Sr2NbTiO6 (space group P4/mmm) | DFT-PBE | electronic DOS in a window of about ±0.2 eV centered on the Fermi energy: 0.211 states/eV per atom
BiSbSe3, 2D slab, +2.25% biaxial strain in its plane | DFT-PBE | electron effective mass m*: 0.11 mₑ
ordered Cs0.75Rb0.25 (space group Fm-3m), -2% biaxial strain in the (111) plane | DFT-PBE | electronic DOS in a window of about ±0.2 eV centered on the Fermi energy: 1.076 states/eV per atom | Fermi velocity averaged over the Fermi surface: 4.466 10⁵ m/s
MnAu2 (space group I4/mmm), +3% biaxial strain in the (001) plane | DFT-PBEsol (remark: doubtful) | unit cell dimension c: 8.417 angstrom | longest center-to-vertex distance in the Mn coordination polyhedron: 2.835 angstrom [measured: unstrained MnAu2 (MoSi2 type, I4/mmm): a = 3.37, c = 8.78 Å]
ordered Mg0.5Cd0.25Zn0.25S (space group C2/m) | DFT-PBEsol | average S-site bond length (6 nearest neighbors): 2.605 angstrom
PtSiCSn (space group P3m1) | rev-vdW-DF2 | electronic DOS in a window of about ±0.2 eV centered on the Fermi energy: 0.426 states/eV per atom
CuCoPtNi (space group Pmmm), -0.75% biaxial strain in the (100) plane | DFT (LDA) | volume per atom: 11.5 Å3/atom
ordered In0.75Ga0.25Te0.5Se0.5 (space group P3m1) | PBE+D3(BJ) (remark: doubtful: the gap is so narrow that the bands may be inverted) | electron effective mass m*: 0.05 mₑ